Computed values

Formula; Space group; System; Functional; Calculated electronic band gap [eV]
CuPt (10-11) surface; R-3m; 9.2-Å-thick slab; GGA-PBE; 0.00
Sc2AlInN4; Pmm2; -; GW (G0W0@PBE); 2.41